First-principles data

We ran DFT-r2SCAN on Ba2 Co1 O2 S2 Zn1 (P3m1, trigonal) (+2.4% (0001) biaxial strain) and found that its total magnetic moment per atom is 0.38 μB per atom.